Computed values

| Compound | Symmetry | Case | Method | Remark | Result |
|---|---|---|---|---|---|
| TaVO₅ | No. 1 | - | PBEsol0 | - | computed band gap 3.89 eV |
| InBN₂ | No. 8 | - | optB88-vdW | - | volume 10.4 Å³/atom |
| NbW₂Mo (010) surface | No. 35 | t_film = 6.7 Å | DFT (PBEsol) | - | density of states within about 0.2 eV of the Fermi level 0.958 states/eV per atom |
| SnSi5Ge6 | Pmm2 | neutral Si vacancy (site 1 of 3), 24-atom cell, from the pure elements | RPBE | doubtful | formation energy 2.01 eV |